DFT results

Calculations on a Cl atom (bonded to Ga, and to Hf of the surface) of intact adsorbed GaCl3 on amorphous HfO2 with 6.7 OH per nm² (coverage 0.84 per nm²) with r²SCAN+rVV10 (remark: one small patch, and a learned potential made the glass; a bond of the surface opens) yield a d(Cl–Ga) of 2.21 Å, a chlorine–hafnium bond distance to the surface of 3.05 Å and a height relative to the topmost heavy atom of the surface before adsorption of -0.9 Å.